wurtzite AlN, Ni_Al defect, charge +1, spin 1, about C3v symmetry, nucleus: Ni with 4 N at 1.89 to 1.93 Å, part of the defect and with the most spin by r²SCAN on HSE06 geometries (remark: transition-metal guests' couplings missed their lab check; may be spin-contaminated; much of the isotropic part may be the PAW potential's error; the orbital term is left out, and may be large) -> A_iso(⁶¹Ni) 44.8 MHz
diamond (C), Ni_C defect, charge 0, spin 1, about C3v symmetry, nucleus: Ni with 4 C at 1.76 to 1.77 Å, part of the defect and with the most spin by PBEsol on HSE06 geometries (remark: transition-metal guests' couplings missed their lab check; much of the isotropic part may be the PAW potential's error; the orbital term is left out, and may be large) -> A_iso(⁶¹Ni) 10.1 MHz